Crystal, Space group, System, Method, Result, experimental value
Ca2PtZn, Amm2, "(010) facet, slab thickness = 4.2 Å", GGA-PBE, E_vac − EF 2.73 eV, -
SnSiO4, C2, -, PBE+D3, effective mass of electrons 0.65 m0, -
GaB3SbP3, R3m, -, MACE-MPA-0 (machine-learned potential), "Hill-averaged shear modulus GH 41.45 GPa; Young's modulus (Voigt–Reuss–Hill average) 110.4 GPa; highest zone-center phonon frequency of the computed cell 507.7 cm^-1; energy of mixing ΔE_mix (reference states: GaB3P4 and GaB3Sb4, both in space group P-43m) 74.97 meV per atom; Poisson's ratio (Hill) 0.331; calculated Vickers hardness (empirical relation) 6.259 GPa", -
ordered GeSe0.5Te0.5, Cm, "(010) facet, slab thickness = 12.1 Å", WC, calculated energy gap 0.75 eV, -
R-phase BiFeO3, -, -, GGA-PBE, unit-cell edge length a 5.621 angstrom; lattice parameter c 14.04 angstrom, "a = 5.574, c = 13.858 Å (rhombohedral perovskite, powder, calcined at 860 C, multiphase sample, XRD Rietveld)"
Lu, P6_3/mmc, -, GGA-PBEsol, "near-Fermi-level density of states (DOS, window half-width ≈ 0.2 eV) 1.733 states/eV per atom; average Fermi velocity 2.960 10⁵ m/s", -
ZnGa2S4, I-42m, "(101) surface, 14.0 Å film", r²SCAN, γ_surf 0.63 J/m2, -
KO4I, I41/a, "(001) surface, 9.7 Å film", DFT-LDA, electron affinity (EA) 5.25 eV, -
Si5CGe4, R3m, -, PET-OMAD-S (machine-learned potential), E_f 0.21 eV/atom, -
InGa2PAs2, I-4m2, "(100) facet, slab thickness = 4.0 Å", HSE06@PBE, calculated lowest direct bandgap 1.873 eV, -
Mg3ICl5, P31m, "sheet, 2-layer stack", rev-vdW-DF2, energy of cleavage 0.17 J/m2, -
ordered W0.75Mo0.25, P2_1/m, -, EAM (force field), average volume per atom 15.9 A^3/atom, -